Calculated properties

Compound, Space group, Theory, Result
AgK₂F₆, I4/mmm, DFT-r2SCAN, total magnetic moment per atom 0.00 μB/atom
PdRuS₃O₁₂, P1̄, DFT-r2SCAN, crystal density 3.69 g cm⁻³; cohesive energy 4.30 eV atom⁻¹